Calculated properties

Q: What does r2SCAN + transition-state theory with r2SCAN vibrations give for the Si vacancy on Fe2P-structured Pd2Si(11-20) with Pd termination (without reconstruction, thermodynamically most stable termination) (remark: this method missed its lab check on pure metals' adatoms; its lowest form is Pd vacancy plus Pd on Si's site; the vibrations may not be converged with the k-points; a lower path may exist; this ideal face wouldn't be stable in equilibrium; the crystal distorts easily, so it may depend on the cell; may be far off, as the crystal is nearly unstable)?
A: The log10 of the defect's own diffusion coefficient in cm²/s at 300 °C (across [001]) is -11.3, the log10 of the surface mass-transport diffusivity δD in cm³/s at 100 °C (across [001], stoichiometric crystal) is -40.2, the log10 of the surface mass-transport diffusivity δD in cm³/s at 300 °C (across [001], stoichiometric crystal) is -30.5 and the log10 of the surface mass-transport diffusivity δD in cm³/s at 400 °C (across [001], stoichiometric crystal) is -27.7.